Computed values

bare Ru(0001) slab, reaction AlMe2(OiPr) → AlMe(OiPr)* + Me* (AlMe2(OiPr) = isopropoxodimethylaluminium) at a full inhibitor layer of aniline (bound by aniline → C6H6N* + ½ H2; 1.9 per nm²), 1.57 nm² supercell by r2SCAN+rVV10 → atoms-in-molecules (AIM) charge of the reacting Al atom at the transition state 2.26 e, atoms-in-molecules (AIM) charge of the reacting C atom at the transition state -0.29 e
amorphous SiO2 with 4.1 OH per nm², reaction O-H* + AlMe2(OiPr) → O-AlMe(OiPr)* + CH4 (first ligand exchange), 1.45 nm² cell by r2SCAN+rVV10 (remark: one patch of a glass that a learned potential made; the reference surface relaxed to a lower form) → Bader partial charge of the reacting aluminum atom at the transition state 2.48 e, Bader partial charge of the reacting carbon atom at the transition state -0.73 e
amorphous Al2O3 with 7.2 OH per nm², reaction MoCl5 → MoCl4* + Cl* at a full inhibitor layer of benzenethiol (bound by PhSH + OH* → C6H5S* + H2O; 2.7 per nm²), less one molecule per cell,, 1.11 nm² cell by r2SCAN+rVV10 (remark: one patch of a glass that a learned potential made; the slab has a lower form) → atoms-in-molecules (AIM) charge of the reacting Al atom at the transition state 2.59 e, atoms-in-molecules (AIM) charge of the reacting O atom at the transition state -1.45 e, atoms-in-molecules (AIM) charge of the reacting Mo atom at the transition state 1.92 e, atoms-in-molecules (AIM) charge of the reacting Cl atom at the transition state -0.74 e
pristine AlN(10-10), etch step CHF3(g) → CF2 (near the surface, with no covalent bond to it) + F (on 1 Al) + H (on 1 N) (CHF3 breaking its C-F bond), 0.93 nm² surface cell by r2SCAN+rVV10 (remark: charges from the smooth valence density) → Bader effective charge of the reacting Al atom at the reaction's saddle point 2.43 e, Bader effective charge of the reacting N atom at the reaction's saddle point -2.24 e, Bader effective charge of the reacting C atom at the reaction's saddle point 1.46 e, Bader effective charge of the reacting F atom at the reaction's saddle point -0.72 e
clean AlAs(110), reaction AsH3(g) → AsH2* + H* (dissociative adsorption; AsH2 goes to the Al atom and H to the As atom) at two bonded surface atoms (bare Al and bare As), 1.36 nm² cell by r2SCAN+rVV10 → Bader partial charge of the reacting aluminum atom at the transition state 2.07 e, Bader partial charge of the reacting hydrogen atom at the transition state -0.30 e
α-AlF3(01-12) + 1 AlF3, ligand transfer F* + NbCl5 → Cl* + NbFCl4, which hands Cl to the added Al atom (originally bonded to 5 F), 1.92 nm² surface cell by r2SCAN+rVV10 → atomic charge of the reacting Al atom at the transition state from Bader analysis 2.62 e, atomic charge of the reacting F atom at the transition state from Bader analysis -0.70 e, atomic charge of the reacting Nb atom at the transition state from Bader analysis 2.54 e, atomic charge of the reacting Cl atom at the transition state from Bader analysis -0.75 e
bare Mo(110), reaction AlMe2* → AlMe* + Me* (further dissociation; following AlMe3 → AlMe2* + Me*; the grafted Al is bonded to three Mo of the surface), 1.12 nm² cell by r2SCAN+rVV10 → Bader partial charge of the reacting aluminum atom at the transition state 1.55 e, Bader partial charge of the reacting carbon atom at the transition state -0.69 e
amorphous Si3N4 with surface densities of 4.3 NH2 and 4.3 NH per nm², reaction AlH3(NMe3) → AlH3* + NMe3 (AlH3(NMe3) = trihydrido(trimethylamine)aluminium), 1.16 nm² supercell by r2SCAN+rVV10 (remark: one patch of a glass that a learned potential made; the saddle may be that of another motion; the slab has a lower form) → atoms-in-molecules (AIM) charge of the reacting Al atom at the transition state 2.34 e